compound	system	functional	remark	energy of the heaped or upright form less the flat-lying form [eV]
Au_3 on clean β-Si₃N₄(0001)	unreacted adsorbed state	r²SCAN+rVV10	this method missed its lab check; the surface is metastable, as it has a lower form; the flat form isn't level	0.85